First-principles data

Q: What does r²SCAN+U give for LiNi2FeO4 in Imma (remark: the magnetic order is undecided)?
A: The net magnetization is 0.6 μB per atom.

Task: estimate the r²SCAN+U result for Al3Fe4LaO12 in P1.
Answer: net magnetization 0.5 μB per atom

Task: estimate the r²SCANh result for TaLaN3 in P21/c.
Answer: net magnetization 0.0 μB per atom

Q: What does r²SCAN+U give for Cr2ZnO7 in I-4?
A: The net magnetization is 0.0 μB per atom.

Task: estimate the r²SCAN result for Cs3BAs2 in C2/c.
Answer: net magnetization 0.0 μB per atom

Q: What does r²SCAN+U give for Mo2MnO7 in R-3m (remark: the magnetic order is undecided)?
A: The net magnetization is 0.5 μB per atom.

Q: What does r²SCAN give for MgCaLiSiN3 in C2/m?
A: The net magnetization is 0.0 μB per atom.

Task: estimate the r²SCAN+rVV10 result for AuLaSeS in Pbcm.
Answer: net magnetization 0.0 μB per atom

Task: estimate the r²SCAN result for LaNa3O3 in P-31m.
Answer: net magnetization 0.0 μB per atom

Task: estimate the r²SCAN result for Hf2RuPt in Fm-3m.
Answer: net magnetization 0.0 μB per atom

Q: What does r²SCAN+rVV10 give for BaPbC2O6 in R3m?
A: The net magnetization is 0.0 μB per atom.

Q: What does GGA-PBE give for Al3Fe2Ti3 in P4/mmm?
A: The net magnetization is 0.0 μB per atom.

Q: What does r²SCAN give for BeLi2GeO4 in I-42m?
A: The net magnetization is 0.0 μB per atom.

Q: What does r²SCAN give for Co5Li3O8 in R-3m?
A: The net magnetization is 0.0 μB per atom.

Task: estimate the GGA-PBE result for Al2Cu3ScLi3 in P3m1.
Answer: net magnetization 0.0 μB per atom

Q: What does GGA-PBE give for Mg2ScH6 in I4/mmm?
A: The net magnetization is 0.0 μB per atom.